DFT results

| crystal | space group | system | method | remark | surface energy per unit area [J m⁻²] |
|---|---|---|---|---|---|
| ScGa2Ge | P4/mmm | (212) surface | r²SCAN | - | 0.81 |
| K3NaMg2Si2O8 | Pca21 | (201) surface | r2SCAN+rVV10 | may be polar | 1.06 |
| half-Heusler TiNiSb | - | (111) surface | r2SCAN+rVV10 | - | 1.40 |
| AgPbBi3Te3 | Pm-3m | (210) surface | r2SCAN+rVV10 | perhaps lowered by a distortion | 0.45 |